DFT results

Crystal, Space group, Case, Method, Remark, Result
SrRh2Si2(001) slab, No. 139, -, "RPA, on RPBE's structures", -, E_ads^RPA(OH) -1.49 eV; ΔE_O* (RPA) -1.94 eV; ΔE_O* − ΔE_OH* at the RPA level -0.45 eV
HgGa4As4Se(0001) slab, No. 160, -, r2SCAN+rVV10, may be polar, surface energy per unit area 0.81 J m⁻²
Nb3Mo3Al2, No. 155, -, r²SCAN, -, volume per atom 16.2 A^3/atom
ZnPbBiSb(10-11) slab, No. 160, -, r2SCAN+rVV10, -, surface energy per unit area 0.45 J m⁻²
TaNb2C2(0001) slab, No. 166, -, r²SCAN, -, work function Φ 4.60 eV
Nd2Ag2InSn, P3m1, -, r2SCAN+rVV10, -, volume per atom 25.1 A^3/atom
Ba5La3Ga4O16, No. 1, -, r2SCAN+rVV10, the magnetic order is undecided, maximum on-site magnetic moment 0.11 μB; volume magnetization μ_0M 0.03 T; abs(P(E_F)) 79 %; energy by which FM order is favored over the best competing order 3 meV per magnetic atom
Mg2MnWO6, No. 146, -, r²SCAN, -, volume per atom 10.8 A^3/atom
NaHgAsO4, No. 63, "neutral O vacancy defect, O-rich", r²SCAN, -, E_f 2.24 eV
NaGaCl4(111) slab, No. 19, -, r²SCAN, -, surface energy per unit area 0.11 J m⁻²
Sc2Zr, C2/m, (100) surface, r²SCAN, -, work function Φ 2.85 eV
V6CoIr(211) slab, No. 200, -, r²SCAN, -, surface energy per unit area 3.10 J m⁻²
Hf10Ga3Sb3, No. 189, -, r²SCAN, -, B_0 128 GPa
Mn4Cu2Ga2N, No. 123, -, r²SCAN, -, magnetic moment per atom 0.00 μ_B/atom
Fe3Co3Ga2, No. 47, -, r²SCAN, -, calculated band gap 0.00 eV
MgCdSe2, No. 115, -, r2SCAN+rVV10, -, E_form -1.09 eV atom⁻¹
TlBi11In20Se48, No. 22, -, HSEsol, -, calculated smallest direct gap 1.30 eV; ρ_calc 6.37 g/cm3; decomposition energy (negative if stable) 93 meV/atom
GdZrCu4Si4, P4/mmm, (103) surface, r²SCAN, -, surface energy per unit area 1.35 J m⁻²
BaSrPb2O6, No. 26, -, HSE, -, calculated band gap 1.09 eV
Sr7MgMn4Sb4O24, No. 1, -, r²SCAN, -, calculated band gap 0.50 eV
Ca2Pd3Cu(10-11) slab, No. 166, -, r2SCAN+rVV10, -, surface energy per unit area 1.36 J m⁻²
B1 HfN(100) slab, -, -, r²SCAN, -, surface energy per unit area 1.67 J m⁻²
Ti8Sb(11-20) slab, No. 148, -, r²SCAN, -, work function Φ 3.69 eV
Rh2UO6, No. 136, -, HSE, -, calculated smallest direct gap 2.19 eV; calculated fundamental gap including spin–orbit effects 1.95 eV
Ca3MoO6, No. 14, "neutral O vacancy defect, O-rich", r²SCAN, -, E_f 4.83 eV
Ni47Ge17, No. 139, NM calculation, r²SCAN, -, ρ_calc 9.33 g/cm3; crystal binding energy relative to isolated atoms 4.68 eV atom⁻¹; electronic density of states at the Fermi level N(E_F) 0.296 per eV per atom
Fe3Ni4Al, I4/mmm, -, r²SCAN, -, calculated band gap 0.00 eV
AgCuMgSiTe4, No. 82, -, r2SCAN+rVV10, -, B_0 51 GPa
TiTa2Mo(112) slab, No. 71, -, r²SCAN, -, surface energy per unit area 2.50 J m⁻²
Pb15OsTe24, P1, -, r2SCAN+rVV10, -, volume per atom 33.6 A^3/atom
BaMn2As2(100) slab, No. 139, slab: large, the study of adsorption in BEEF-vdW (on RPBE's structures), -, Bayesian error estimate σ for the adsorption energy of nitrogen (BEEF-vdW) 0.35 eV
TiTa3Nb3, P21/m, -, r²SCAN, -, ρ_calc 11.53 g/cm3; decomposition energy (negative if stable) 29 meV/atom; crystal binding energy relative to isolated atoms 6.81 eV atom⁻¹; electronic density of states at the Fermi level N(E_F) 1.46 per eV per atom